Calculated properties

InGaZnO₄ (amorphous, low density, 5.24 g/cm³), O atom (bonded to 2 In and 2 Zn at 1.95 to 2.26 Å), pristine structure from quench run 8 by LAK on r2SCAN geometries (remark: such values missed their lab check; a learned potential made the glass) → ¹⁷O quadrupolar coupling constant C_Q -1.40 MHz